harmonic transition-state theory on rev-vdW-DF2 predicts that the decomposition of adsorbed SiI₂N(CH₃)₂ to adsorbed SiIN(CH₃)₂ and adsorbed I on the silicon-terminated (10-11) face of hexagonal MoSi₂ (remark: this method missed its lab check on barriers) has a base-10 logarithm of the forward reaction rate constant in s⁻¹ at 200 °C of 12.3, a base-10 logarithm of the forward reaction rate constant in s⁻¹ at 300 °C of 12.4 and a base-10 logarithm of the forward reaction rate constant in s⁻¹ at 400 °C of 12.4.